Within r2SCAN, harmonic, HfIrGe (Pnma) (element: Ge) is found to have a min ω_opt(Γ) (r2SCAN, < 0 if imaginary) of 65 cm^-1, a largest vibrational wavenumber at the Brillouin-zone centre (r2SCAN, LO shift omitted) of 267 cm^-1, a minimum r2SCAN phonon frequency at cell-doubling zone-boundary points (negative if imaginary) of 50 cm^-1, a r²SCAN minimum phonon frequency (negative if imaginary, otherwise set to 0) of 0 cm^-1, a highest phonon frequency calculated with r2SCAN of 270 cm^-1 and a ⟨ωph⟩ (r2SCAN) of 147 cm^-1.